First-principles data

Formula & Case & Theory & Remark & Result \\
\hline
a 5-atom W cluster on bare cubic TaN(100), distorted & unreacted with the surface & r2SCAN+rVV10 & this method missed its lab check; rests on an intact structure that is metastable against reacting with the surface; the program warned about an electronic state; the slab's magnetism may be an artefact; a soft, vacancy-free slab, unlike the real crystal & energy of the heaped or upright form less the flat-lying form -0.60 eV \\
gas-phase reaction Hf(NMe2)4(PH3) → Hf(NMe2)4 + PH3 & - & PBE0-D3(BJ) & not checked against measurements & bond dissociation enthalpy at 298 K 20.4 kJ/mol; reaction entropy at 298 K and 1 bar 155 J/(mol K) \\